DFT results

Crystal & Theory & Remark & Result \\
\hline
film of BaTe(100) on Ba$_{2}$OTe(001) & r²SCAN+rVV10 & - & work of separation per unit area 0.652 J m⁻²; shortest interfacial contact distance 3.50 Å; interface dipole 0.493 eV \\
Fm-3m GdSb(100) on F-43m GaAs(110) & r²SCAN+rVV10 & this method failed a lab check: work of separation & work of separation per unit area 0.537 J m⁻² \\